hexagonal Zr6MnIn2 (P-62m, No. 189), neutral zirconium self-interstitial (Zr_i), pure-element reservoirs, 27-atom supercell by MS-PBEl (remark: doubtful: it includes the strain energy of another functional's geometry) => formation energy E_f 3.06 eV
tetragonal Au4Cu4Ge (I4/mmm, No. 139), indium substituting for gold (In_Au), 1/12 substitution by DFT (r2SCAN) => lattice parameter a 8.657 angstrom, lattice constant c 3.629 angstrom, ⟨d⟩ from the doped site to its 12 NNs 2.875 angstrom, relative variation of the volume per atom 0.900 %
cubic In7Te (Fm-3m, No. 225), neutral indium-on-tellurium antisite defect (In_Te), 32-atom simulation cell by DFT (PBEsol) => near-Fermi-level density of states (DOS, window half-width ≈ 0.4 eV) 0.438 states/eV per atom
hexagonal Y3CuAl3Si2 (P-62m, No. 189), (10-10) surface, t_film = 11.9 Å by DFT (r2SCAN) => surface energy per unit area 1.25 J/m^2